First-principles data

MoP (space group P-6m2, hexagonal), vanadium impurity atoms dissolved, rich limits set by the pure elements or spontaneous vacancies, ignoring other compounds | DFT-r2SCAN (remark: this method missed its lab check) | Q (V_Mo mechanism, equilibrium, Mo-rich, from the most stable site) 6.29 eV | activation energy for Mo-vacancy-mediated diffusion at equilibrium under P-rich conditions, referenced to the most stable site 4.88 eV
Mo3Si (space group Pm-3n, cubic), titanium impurity atoms dissolved, rich limits set by the pure elements or spontaneous vacancies, ignoring other compounds | PBEsol on r2SCAN geometries (remark: the same calculation in r2SCAN missed its lab check) | Q (V_Mo mechanism, equilibrium, Mo-rich, from the most stable site) 5.55 eV | activation energy for Mo-vacancy-mediated diffusion at equilibrium under Si-rich conditions, referenced to the most stable site 5.05 eV